* PmAg3Te3 (R-3): hybrid DFT (HSE06) (remark: 4f levels left out) calculated Eg 1.8 eV